Simulation summary

r2SCAN+rVV10 run on Ba₃ClGaTe₄ (I4/mcm, no. 140) finished: shear modulus = 19 GPa, Young's modulus = 48 GPa
r2SCAN+rVV10 run on OsIr2 (P3112) finished: shear modulus = 271 GPa, Young's modulus = 665 GPa
r2SCAN+rVV10 run on CN₂O₂Y₂ (P3̄m1, no. 164) finished: shear modulus = 22 GPa, Young's modulus = 63 GPa
r²SCAN run on Al₆Cu₇Rh (P3m1, no. 156) finished: shear modulus = 62 GPa, Young's modulus = 161 GPa
r2SCAN+U run on tetragonal perovskite O₃SnTi finished: shear modulus = 41 GPa, Young's modulus = 104 GPa
r²SCAN run on B₄HoRe (Pbam, no. 55) finished: shear modulus = 206 GPa, Young's modulus = 483 GPa
r²SCAN run on BHf₄N₃ (Pm3̄m, no. 221) finished: shear modulus = 179 GPa, Young's modulus = 433 GPa
r2SCAN+rVV10 run on RuSiTe (P21/c) finished: shear modulus = 46 GPa, Young's modulus = 122 GPa